gas-phase fragmentation of the ReO₃F⁻ anion to F⁻ and neutral ReO₃ | ωB97M-V//ωB97X-D3(BJ) (remark: not checked against measurements) | ΔE_diss(0 K): 3.95 eV
gas-phase dissociation guan⁺ (rearranged) → (CH3)2CHNCNCH(CH3)2 + NMe2⁺, parent molecule: the neutral radical of the N,N'-diisopropyl-2-dimethylamidoguanidinato ligand | ωB97M-V//ωB97X-D3(BJ) (remark: not checked against measurements; a ground state's spin is unsure; the ion is taken intact, though it has a lower isomer) | ΔE_diss(0 K): 4.16 eV
gas-phase dissociation SMe⁺ → H2CS + H⁺, parent molecule: methanethiyl radical | ωB97M-V//ωB97X-D3(BJ) (remark: not checked against measurements) | ΔE_diss(0 K): 6.49 eV
I loss from PI₃⁺ to give PI₂⁺ in the gas phase | ωB97M-V//ωB97X-D3(BJ) (remark: not checked against measurements) | ΔE_diss(0 K): 1.20 eV
loss of C₂H₄ from gas-phase SiCl₂(C₂H₄)⁺ to form SiCl₂⁺ | ωB97M-V//ωB97X-D3(BJ) (remark: not checked against measurements) | ΔE_diss(0 K): 1.99 eV
the gas-phase dissociation HfF2(NH3)⁺ → HfF2 + NH3⁺ | ωB97M-V//ωB97X-D3(BJ) (remark: not checked against measurements; the spin-orbit correction may lower a closed shell slightly too much) | ΔE_diss(0 K): 4.94 eV
the gas-phase dissociation SiI(NMe2)2⁺ → Si(NMe2)2 + I⁺ | ωB97M-V//ωB97X-D3(BJ) (remark: not checked against measurements) | ΔE_diss(0 K): 5.97 eV
the gas-phase dissociation RuCl3⁻ → RuCl2 + Cl⁻ | ωB97M-V//ωB97X-D3(BJ) (remark: not checked against measurements) | ΔE_diss(0 K): 2.57 eV
the gas-phase dissociation CrH2⁺ (rearranged) → CrH + H⁺ | ωB97M-V//ωB97X-D3(BJ) (remark: not checked against measurements) | ΔE_diss(0 K): 9.19 eV
gas-phase dissociation MeSH⁺ → CH2SH + H⁺, parent molecule: methanethiol | ωB97M-V//ωB97X-D3(BJ) (remark: not checked against measurements) | ΔE_diss(0 K): 8.13 eV
the gas-phase dissociation IrOI2⁻ → IrOI⁻ + I | ωB97M-V//ωB97X-D3(BJ) (remark: not checked against measurements; includes a large, rough spin-orbit shift; a ground state's spin is unsure) | ΔE_diss(0 K): 2.38 eV
reaction CoCl₂(PH₃)⁺(g) → CoCl(PH₃)(g) + Cl⁺(g) | ωB97M-V//ωB97X-D3(BJ) (remark: not checked against measurements; a ground state's spin is unsure) | ΔE_diss(0 K): 7.06 eV
the gas-phase dissociation Ir(EtCp)⁺ → Ir + EtCp⁺ | ωB97M-V//ωB97X-D3(BJ) (remark: not checked against measurements; includes a large, rough spin-orbit shift; a ground state's spin is unsure) | ΔE_diss(0 K): 4.64 eV
gas-phase dissociation SiMeCl3⁻ → SiMeCl2⁻ + Cl | ωB97M-V//ωB97X-D3(BJ) (remark: not checked against measurements) | ΔE_diss(0 K): 2.82 eV
the gas-phase dissociation ZnMe2(thf)⁺ → ZnMe2⁺ + THF, thf: tetrahydrofuran | ωB97M-V//ωB97X-D3(BJ) (remark: not checked against measurements) | ΔE_diss(0 K): 1.61 eV
the gas-phase dissociation NHiPr⁺ (rearranged) → MeCH=NH + CH3⁺, parent molecule: isopropylaminyl radical | ωB97M-V//ωB97X-D3(BJ) (remark: not checked against measurements) | ΔE_diss(0 K): 5.67 eV
gas-phase dissociation ZrCp(OH)⁻ → ZrCp + OH⁻ | ωB97M-V//ωB97X-D3(BJ) (remark: not checked against measurements; a ground state's spin is unsure) | ΔE_diss(0 K): 4.17 eV
gas-phase dissociation InMe3(OMe2)⁻ (in loosely held pieces) → InMe2(OMe2) + CH3⁻ | ωB97M-V//ωB97X-D3(BJ) (remark: not checked against measurements; the ion is at best metastable; a dipole-bound anion wouldn't show in this basis) | ΔE_diss(0 K): 2.67 eV
the gas-phase dissociation n-C4H10⁺ → nBu⁺ (rearranged) + H, parent molecule: butane | ωB97M-V//ωB97X-D3(BJ) (remark: not checked against measurements) | ΔE_diss(0 K): 1.10 eV
the gas-phase dissociation GeMe3(OAc)⁻ (in loosely held pieces) → GeMe3⁻ + OAc | ωB97M-V//ωB97X-D3(BJ) (remark: not checked against measurements; the ion is at best metastable) | ΔE_diss(0 K): 2.55 eV
gas-phase dissociation AlMeBr⁻ → AlMe + Br⁻ | ωB97M-V//ωB97X-D3(BJ) (remark: not checked against measurements) | ΔE_diss(0 K): 1.23 eV
gas-phase dissociation InMe(OH)2⁺ → InMe(OH)⁺ + OH | ωB97M-V//ωB97X-D3(BJ) (remark: not checked against measurements) | ΔE_diss(0 K): 0.86 eV
gas-phase dissociation CoMe(CO)2⁺ → CoMe(CO) + CO⁺ | ωB97M-V//ωB97X-D3(BJ) (remark: not checked against measurements; a ground state's spin is unsure) | ΔE_diss(0 K): 7.44 eV
gas-phase dissociation MgCl(OMe)⁺ → Mg(OMe) + Cl⁺ | ωB97M-V//ωB97X-D3(BJ) (remark: not checked against measurements) | ΔE_diss(0 K): 8.40 eV
the gas-phase dissociation SiMe(OH)2⁻ → SiMe(OH)⁻ + OH | ωB97M-V//ωB97X-D3(BJ) (remark: not checked against measurements) | ΔE_diss(0 K): 4.98 eV
gas-phase dissociation dmamp⁻ → CH2NMe2⁻ + Me2CO, parent molecule: 1-dimethylamino-2-methyl-2-propoxyl radical | ωB97M-V//ωB97X-D3(BJ) (remark: not checked against measurements) | ΔE_diss(0 K): 1.97 eV
dissociation of rearranged InOI⁺ into InI and O⁺ in the gas phase | ωB97M-V//ωB97X-D3(BJ) (remark: not checked against measurements) | ΔE_diss(0 K): 8.29 eV
the gas-phase dissociation InMe2(GeH3)⁺ → InMe2 + GeH3⁺ | ωB97M-V//ωB97X-D3(BJ) (remark: not checked against measurements) | ΔE_diss(0 K): 2.62 eV
the gas-phase dissociation MoCpF2⁺ → MoCpF + F⁺ | ωB97M-V//ωB97X-D3(BJ) (remark: not checked against measurements; a ground state's spin is unsure) | ΔE_diss(0 K): 15.15 eV
Cl loss from Si₂H₅Cl⁺ to give Si₂H₅⁺ in the gas phase, parent molecule: chlorodisilane | ωB97M-V//ωB97X-D3(BJ) (remark: not checked against measurements) | ΔE_diss(0 K): 2.53 eV
gas-phase dissociation CoCp(C2H4)2⁺ → CoCp(C2H4)⁺ + C2H4 | ωB97M-V//ωB97X-D3(BJ) (remark: not checked against measurements; the double hybrid and the other functionals disagree) | ΔE_diss(0 K): 0.86 eV
gas-phase dissociation Zn(OSiMe3)⁺ (rearranged) → Zn⁺ + OSiMe3 | ωB97M-V//ωB97X-D3(BJ) (remark: not checked against measurements) | ΔE_diss(0 K): 5.36 eV